DFT results

| compound | system | functional | remark | initial-state O 1s core-level binding energy shift relative to the O average in the defect-free film [eV] | defect-induced initial-state shift in the O 1s binding energy of the same atom [eV] |
|---|---|---|---|---|---|
| amorphous In-Ga-Zn oxide (In:Ga:Zn = 2:1:3) | O atom (bonded to 1 In and 2 Zn; 3.55 Å from the defect) at interstitial H (charge -1; as H on metal; nearest metals Ga at 1.6 Å, In at 2.1 Å, In at 2.9 Å, Zn at 3.4 Å and Ga at 3.7 Å) | r2SCAN meta-GGA | not checked against measurements; a learned potential made the glass; usually not the lowest form at this charge; includes a lasting rearrangement of the glass; without the cell's charged background, about 0.2 eV higher per unit of positive charge; with the core hole its sign may differ | -0.36 | -0.03 |
| amorphous indium gallium zinc oxide with an atomic ratio of In:Ga:Zn = 3:2:1 | O atom (bonded to 2 In and 1 Ga; to 2 In and 2 Ga without the defect; 2.76 Å from the defect) at an O vacancy (charge 0; the missing O was bonded to 1 In, 1 Ga and 1 Zn; nearest metals Zn at 1.6 Å, Ga at 1.6 Å, In at 2.2 Å, Ga at 3.2 Å and Ga at 3.7 Å) | r2SCAN meta-GGA | not checked against measurements; a learned potential made the glass; with the core hole its sign may differ | -0.41 | -0.40 |
| amorphous indium gallium zinc oxide with an atomic ratio of In:Ga:Zn = 2:3:1 | O atom (bonded to 1 In and 2 Ga; 3.02 Å from the defect) at interstitial H (charge +1; as a hydroxyl; nearest metals Zn at 2.5 Å, Ga at 2.6 Å, In at 2.6 Å, In at 2.7 Å and In at 2.7 Å) | r2SCAN meta-GGA | not checked against measurements; a learned potential made the glass; without the cell's charged background, about 0.2 eV higher per unit of positive charge; with the core hole its sign may differ | -0.11 | 0.03 |
| amorphous ternary oxide containing indium and zinc in a mole ratio of 2 to 1 | O atom (neighbours In at 2.10 Å (which has 5 O), In at 2.11 Å (3 O), In at 2.29 Å (6 O); 2.41 Å from the defect) at an O vacancy (charge 0; the missing O was bonded to 4 In; nearest metals In at 1.7 Å, In at 2.4 Å, In at 2.5 Å, In at 2.8 Å and Zn at 3.7 Å) | r2SCAN meta-GGA | not checked against measurements; a learned potential made the glass; includes a lasting rearrangement of the glass; with the core hole its sign may differ | -0.17 | 0.66 |